First-principles data

Compound	Space group	System	Theory	Remark	Result
TaWMo2As4	Amm2	-	TPSS	-	D(E) averaged from about 0.2 eV below to about 0.2 eV above E_F 0.413 states/eV per atom
TaNi₂	P6/mmm	-	DFT (LDA)	-	D(E) averaged from about 0.2 eV below to about 0.2 eV above E_F 1.224 states/eV per atom; mean Fermi speed 3.432 10⁵ m/s
Ti2ZrNi	P4/mmm	-	DFT (r2SCAN)	-	D(E) averaged from about 0.2 eV below to about 0.2 eV above E_F 0.933 states/eV per atom; mean Fermi speed 2.818 10⁵ m/s; direction-averaged ω_p 3.768 eV; ab-plane unscreened plasma frequency 3.904 eV; Drude plasma frequency for light polarized along c 3.479 eV; orientation-averaged ρλ product 11.96 10⁻¹⁶ Ω m²
PdIn₂	R-3m	-	DFT (LDA)	-	D(E) averaged from about 0.2 eV below to about 0.2 eV above E_F 0.384 states/eV per atom; mean Fermi speed 8.877 10⁵ m/s
AuAg3	I4/mmm	-1% biaxial strain in the (001) plane	DFT (PBEsol)	-	D(E) averaged from about 0.2 eV below to about 0.2 eV above E_F 0.259 states/eV per atom; mean Fermi speed 12.92 10⁵ m/s; energy difference ΔE with respect to the unstrained lattice 1.276 meV atom⁻¹; average in-plane stress (tensile positive) -1.269 GPa
Sc3Co	P63/mmc	on the lattice of Sc3Sn	DFT (r2SCAN)	doubtful: the cells may be in different spin or electronic states, so their differences needn't come from the stated change	D(E) averaged from about 0.2 eV below to about 0.2 eV above E_F 1.184 states/eV per atom
WOF₃	Cmcm	-	rVV10	-	D(E) averaged from about 0.2 eV below to about 0.2 eV above E_F 0.861 states/eV per atom
MgSc₂In	Pmmm	-	DFT (PBEsol)	-	D(E) averaged from about 0.2 eV below to about 0.2 eV above E_F 0.960 states/eV per atom; G_VRH 36.90 GPa; Hill Young's modulus E_H 92.35 GPa; direction-averaged ω_p 3.519 eV; orientation-averaged ρλ product 14.69 10⁻¹⁶ Ω m²; Poisson's ratio (Hill) 0.251
Cu₂In	Cmcm	-	WC	-	D(E) averaged from about 0.2 eV below to about 0.2 eV above E_F 0.282 states/eV per atom
TiMoGe	Pmm2	on the lattice of TiNbGe	hybrid DFT (HSE06)	-	D(E) averaged from about 0.2 eV below to about 0.2 eV above E_F 0.373 states/eV per atom
Ta₆O	C2/m	at 20 GPa	BEEF-vdW	-	D(E) averaged from about 0.2 eV below to about 0.2 eV above E_F 0.501 states/eV per atom
Sr2Cu2InSi	P4mm	-	vdW-DF2	-	D(E) averaged from about 0.2 eV below to about 0.2 eV above E_F 0.587 states/eV per atom
RhPt₂Ge₂	P-3m1	-	hybrid DFT (HSE06)	-	D(E) averaged from about 0.2 eV below to about 0.2 eV above E_F 0.431 states/eV per atom
VCoGe	P63/mmc	-1.6% biaxial strain in the (0001) plane	vdW-DF3-opt1	doubtful: the average over energy may be far from the value at the Fermi level itself, and can even change the other way	D(E) averaged from about 0.2 eV below to about 0.2 eV above E_F 1.042 states/eV per atom
TiRh₇	Fm-3m	+2% biaxial strain in the (001) plane	HSEsol	-	D(E) averaged from about 0.2 eV below to about 0.2 eV above E_F 0.814 states/eV per atom; energy difference ΔE with respect to the unstrained lattice 15.03 meV atom⁻¹; average in-plane stress (tensile positive) 8.644 GPa
TiS	P6₃/mmc	-	DFT (PBEsol)	doubtful: the average over energy may be far from the value at the Fermi level itself, and can even change the other way	D(E) averaged from about 0.2 eV below to about 0.2 eV above E_F 0.560 states/eV per atom
Lu₃Sb₂S	P-3m1	-	HISS	-	D(E) averaged from about 0.2 eV below to about 0.2 eV above E_F 0.229 states/eV per atom
Cr₂Mn₃Al	P4/mmm	+3% biaxial strain in the (001) plane, other dimensions held	DFT (r2SCAN)	-	D(E) averaged from about 0.2 eV below to about 0.2 eV above E_F 0.498 states/eV per atom; energy difference ΔE with respect to the unstrained lattice 36.58 meV atom⁻¹; average in-plane stress (tensile positive) 16.27 GPa
InZn₅	P4/mmm	-	BEEF-vdW	-	D(E) averaged from about 0.2 eV below to about 0.2 eV above E_F 0.327 states/eV per atom
LiBeAs	P-6m2	-	DFT (PBEsol)	-	D(E) averaged from about 0.2 eV below to about 0.2 eV above E_F 0.259 states/eV per atom; mean Fermi speed 9.136 10⁵ m/s
alpha′-Ag3In	Pm-3m	+1% uniaxial strain along [111], other dimensions held	DFT (PBEsol)	-	D(E) averaged from about 0.2 eV below to about 0.2 eV above E_F 0.298 states/eV per atom; mean Fermi speed 12.13 10⁵ m/s
Cu3AsS4	P-43m	+0.8% biaxial strain in the (001) plane	revTPSS	-	D(E) averaged from about 0.2 eV below to about 0.2 eV above E_F 0.303 states/eV per atom
ZrAlC₂	P4/mmm	-	BEEF-vdW	-	D(E) averaged from about 0.2 eV below to about 0.2 eV above E_F 0.619 states/eV per atom; mean Fermi speed 4.440 10⁵ m/s
NbPd₄	I4/m	-	hybrid DFT (HSE06)	-	D(E) averaged from about 0.2 eV below to about 0.2 eV above E_F 0.523 states/eV per atom
antiperovskite Mn₃InN	-	-	DFT (PBEsol)	-	D(E) averaged from about 0.2 eV below to about 0.2 eV above E_F 0.789 states/eV per atom; spin polarisation of the electronic states near the Fermi level -30.48 %; largest local magnetic moment (spin contribution) 1.018 Bohr magnetons
Ta2Ti2Ir3Rh	Fmmm	on the lattice of Ta2Mn2Ir3Rh	DFT (LDA)	-	D(E) averaged from about 0.2 eV below to about 0.2 eV above E_F 0.945 states/eV per atom
RuAl₃	Cmcm	-	DFT (PBEsol)	-	D(E) averaged from about 0.2 eV below to about 0.2 eV above E_F 0.373 states/eV per atom
YRu₂P₂	I4/mmm	-	DFT (r2SCAN)	-	D(E) averaged from about 0.2 eV below to about 0.2 eV above E_F 0.357 states/eV per atom
Ba₂TaSnO₆	P4/mmm	at 4 GPa	r²SCAN-L	-	D(E) averaged from about 0.2 eV below to about 0.2 eV above E_F 0.142 states/eV per atom
Si₂Se	Cmcm	at 2 GPa	vdW-DF-C09	-	D(E) averaged from about 0.2 eV below to about 0.2 eV above E_F 0.046 states/eV per atom
Zn2YSnN	P4/mmm	-	vdW-DF3-opt1	-	D(E) averaged from about 0.2 eV below to about 0.2 eV above E_F 0.161 states/eV per atom
Rh₃Al₅	P-6m2	-	WC	doubtful	D(E) averaged from about 0.2 eV below to about 0.2 eV above E_F 0.531 states/eV per atom